Computed values

* AlRh [Pm-3m], Sc diffusion by exchange with a vacancy, substitutional on the Rh site, paired with V_Rh: r2SCAN (remark: not checked against measurements; may not be converged with the cell's size) solute-vacancy binding energy (positive if they attract) 0.30 eV
* amorphous oxide with a metal composition of In:Ga:Zn = 10:1:1, In atom (bonded to 6 O; 3.65 Å from the defect) at interstitial H (charge -1; as a hydroxyl; nearest metals In at 2.7 Å, In at 2.8 Å, Zn at 2.9 Å, In at 3.2 Å and In at 3.3 Å): r2SCAN (remark: such values missed their lab check, which had only other elements; a learned potential made the glass; it may ionize in a larger cell; metals trap two of the electrons, and in HSE06 such forms are almost never as stable as charge +1) quadrupole coupling C_Q of ¹¹⁵In 279 MHz, field-gradient asymmetry η 0.62
* AlHCl* → AlCl* + H* on the Al-terminated Ni2Al3(10-11) surface: harmonic transition-state theory on RPBE//rev-vdW-DF2 log10 of the forward rate constant in s⁻¹ (200 °C) 9.3, log10 of the forward rate constant in s⁻¹ (300 °C) 9.9, log10 of the forward rate constant in s⁻¹ (400 °C) 10.4, log10 of the backward rate constant in s⁻¹ (300 °C, per site at unit coverages) 7.2
* amorphous indium-gallium oxide (3:1 In:Ga), O atom (neighbours Ga at 1.87 Å (which has 4 O), Ga at 2.12 Å (5 O), In at 2.16 Å (4 O), In at 2.38 Å (5 O); 2.46 Å from the defect) at interstitial H (charge -1; as H on metal; nearest metals In at 1.9 Å, In at 2.0 Å, Ga at 2.7 Å, In at 3.2 Å and In at 3.2 Å): LAK ΔSCF on r²SCAN geometries (remark: not checked against measurements; a learned potential made the glass; usually not the lowest form at this charge; includes a lasting rearrangement of the glass; without the cell's charged background, about 0.2 eV higher per unit of positive charge) core-level O 1s binding-energy shift (relative to its element's mean in the defect-free film) 0.21 eV
* polar orthorhombic HfO2 [Pca2_1], Al_Hf-V_O associate, charge 0, spin 1/2, on the O site with 4 Hf at a mean 2.18 Å, about C1 symmetry, nucleus: Hf with 6 O at 2.03 to 2.21 Å, with the most spin: r²SCAN on HSE06 geometries (remark: hardly checked against measurements for such a metal; the electron may be partly the host's own; the orbital term is left out, and may be large; the isotropic part lacks core polarization) isotropic ¹⁷⁷Hf hyperfine coupling a 147 MHz, axial ¹⁷⁷Hf hyperfine coupling b (A∥ = a + 2b) 10.4 MHz
* Ir(CH2CHCHCH2)Cp adsorbed on Ir(111) precovered with 7.4 O per nm², slab cell with a surface area of 1.61 nm²: rev-vdW-DF2 shortest bond from adsorbate C to surface Ir 2.11 Å, longest Ir-C bond length within the adsorbate 2.39 Å, Ir-H bond length within the adsorbate 1.83 Å, C-H bond length within the adsorbate 1.24 Å, longest C-C bond length within the adsorbate 1.48 Å
* wurtzite ZnO with Li on 8.33% of the cation sites and compensating vacancies on 4.17% of the O sites, stress-free, one quasi-random Zn44Li4O46 cell, uniform polarization reversal through the layered hexagonal structure: HSE06 on r²SCAN+rVV10 geometries calculated band gap (at the transition state) 2.4 eV
* Si(110) with adsorbed H covering the rest of the surface, band of the symmetric Ge-B stretch of BH2 bonded to two Ge (one mode per cell) at the reacting site after the step B2H6(g) → BH3* + BH3(g) (at two bonded surface atoms (bare Ge and bare Ge)), 1.3 nm² per periodic cell: rev-vdW-DF2 (remark: not checked against measurements; the product may have lower forms) infrared intensity (per cell, field normal to the surface) 0.5 km/mol
* SiO2 on Si(111) (model 2), O dangling bond (backed by one Si) (charge 0; spin moment 1 μB; 0.7 Å into the amorphous SiO2 from the interface; nearest its centre are O at 0.0 Å, Si at 1.6 Å and O at 3.1 Å) in a stack: PBEsol on HSE06 geometries (remark: atoms' shifts narrowly missed their lab check; one small model of the interface; not converged with the cell's size) initial-state Si 2p binding-energy shift caused by the defect (one atom 3.8 Å from the defect's centre) 0.03 eV, initial-state O 1s binding-energy shift caused by the defect (one atom 3.9 Å from the defect's centre) -0.05 eV
* gaseous Si(nBu)Cl2, name: butyldichlorosilicon: binary-encounter-Bethe (BEB) theory on G0W0 levels//ωB97X-D3(BJ) (remark: this method missed its lab check) peak total electron-impact ionization cross section 21.7 Å²
* Ge(100)-(2×1), with one Cl on each dimer atom, after replacing 4.7 Cl per nm² by F, reaction Cl(surface) + 1/2 F2(g) → F(surface) + 1/2 Cl2(g), 1.28 nm² cell: r²SCAN+rVV10 (remark: this method missed its lab check on metals) mean reaction energy (from zero up to this coverage) -1.51 eV
* 2-electron reduction of aqueous [As(C6H4O2)(OH)4]⁻ to [AsO(C6H4O2)]⁻ with uptake of 2 H⁺ and loss of 3 H2O, ligand, in any protonation state: catecholate: ωB97M-V/SMD//B3LYP-D4 with 12 explicit outer waters plus a DLPNO-CCSD(T) correction found without them (remark: the method's mean absolute error on like measurements is 0.08 V) standard reduction potential vs SHE 0.67 V
* the reaction CH2CHCH* → CH2CHC* + H* on Pt(111): RPBE//rev-vdW-DF2 (remark: not checked against measurements) reaction energy (each species adsorbed separately) -0.03 eV
* OH-terminated α-cristobalite SiO2(101) with 4.9 single Si-OH groups per nm², band of the Si-O stretch of OH bonded to Si (mixed with the motion of the slab's own bonds; the lower in wavenumber of 2 such; one mode per cell) at the reacting site after the step O-SiMe3* + ZrCl4 → O-ZrCl3* + SiMe3Cl (earlier: SiMe3(NMe2) binds at O-H and loses NMe2 as HNMe2), 1.6 nm² per periodic cell: r²SCAN+rVV10 (remark: not checked against measurements; the product may have lower forms) infrared intensity (per cell, field normal to the surface) 32 km/mol
* 2H-MoSe2, Sr_Mo, chemical potentials referenced to the elemental phases: HSE06 (remark: a hybrid suits this metal reservoir poorly; not checked against measurements) formation energy with Fermi level at valence band top (charge 0) 3.56 eV, formation energy with Fermi level at valence band top (charge -2) 4.63 eV
* GaN, Li_Ga-Sc_Ga associate, spin state with total moment 2 μB for defect charge 0 and 1 μB for defect charge -1: r2SCAN (remark: the spin is unsure; such energies were too low in their lab check) vertical emission energy if radiative (electron capture at charge 0) 1.80 eV, vertical photoionization energy (hole release from charge 0) 0.56 eV